Calculated properties

| Crystal | Symmetry | Case | Method | Remark | Surface energy [J/m2] |
|---|---|---|---|---|---|
| KNaC2 | Pnma | (010) surface, 5.4 Å film | SCAN+rVV10 | doubtful: it includes the strain energy of another functional's geometry | 0.47 |
| (10-10) Zr2V3Ru surface | P6_3/mmc, No. 194 | slab thickness = 4.5 Å | SG4 | doubtful: it includes the strain energy of another functional's geometry | 2.53 |
| (010) Ga2V2O7 surface | C2/m, No. 12 | slab thickness = 12.8 Å | DFT (PBEsol) | - | 0.93 |
| (110) Sc5Co4Cu surface | P4/mmm, No. 123 | slab thickness = 4.3 Å | DFT (PBEsol) | - | 1.57 |
| (100) ordered PbS0.75Se0.25 surface | Pmmn, No. 59 | slab thickness = 6.3 Å | DFT (r2SCAN) | - | 0.64 |
| Hf5Fe4Cu | P4/mmm | (101) surface, 9.1 Å film | HISS | doubtful: it includes the strain energy of another functional's geometry | 3.13 |
| (100) Au2Cu2SnSb surface | I4mm, No. 107 | slab thickness = 8.3 Å | DFT (PBEsol) | - | 0.91 |
| (11-20) Ir3Co4 surface | R3m, No. 160 | slab thickness = 6.6 Å | DFT (PBEsol) | - | 2.93 |
| (110) Sc2TiZn3 surface | P4/mmm, No. 123 | slab thickness = 6.9 Å | PET-MAD-S 1.6 (machine-learned potential) | - | 1.62 |
| Ce2O2S | P-3m1 | (11-20) surface, 7.8 Å film | hybrid DFT (HSE06) | doubtful: it includes the strain energy of another functional's geometry | 0.80 |
| (001) TeSe surface | P2_12_12_1, No. 19 | slab thickness = 11.2 Å | DFT (LDA) | doubtful: it includes the strain energy of another functional's geometry | 0.22 |
| (010) potassium hexafluoroarsenate surface | C2/m, No. 12 | slab thickness = 7.7 Å | hybrid DFT (HSE06) | - | 0.05 |
| (11-20) CaHgI2 surface | R-3m, No. 166 | slab thickness = 6.6 Å | hybrid DFT (HSE06) | - | 0.18 |
| (100) CaHf2Ir2 surface | I4/mmm, No. 139 | slab thickness = 6.6 Å | hybrid DFT (HSE06) | doubtful: it includes the strain energy of another functional's geometry | 1.69 |
| (100) FeCo4Ni8 surface | C2/m, No. 12 | slab thickness = 7.8 Å | PET-OMat-S (machine-learned potential) | - | 2.60 |
| (010) Cr4Ni surface | Fmmm, No. 69 | slab thickness = 7.7 Å | vdW-DF2 | doubtful: it includes the strain energy of another functional's geometry | 2.37 |
| (10-10) Mn3Ga surface | P6_3/mmc, No. 194 | slab thickness = 4.4 Å | DFT (PBEsol) | not the ground state; doubtful | 1.61 |
| (10-10) Ti5Si surface | R32, No. 155 | slab thickness = 7.2 Å | BEEF-vdW | doubtful: it includes the strain energy of another functional's geometry | 2.08 |
| (100) W7Mo5 surface | C2/m, No. 12 | slab thickness = 20.0 Å | EAM (force field) | - | 2.34 |
| Cs3F2Cl | P-3m1 | (10-10) surface, 7.6 Å film | SevenNet-l3i5 (machine-learned potential) | - | 0.26 |
| (100) PdAg3 surface | Pmmn, No. 59 | slab thickness = 9.3 Å | r²SCAN+SOC | - | 1.05 |
| (100) Pd3S surface | Cmcm, No. 63 | slab thickness = 3.7 Å | DFT (r2SCAN) | - | 1.47 |
| Pb2SnSSe2 | Imm2 | (010) surface, 12.0 Å film | DFT (PBEsol) | - | 0.21 |
| (110) SrCa2Zn3 surface | P4/mmm, No. 123 | slab thickness = 7.8 Å | BLYP | - | 0.65 |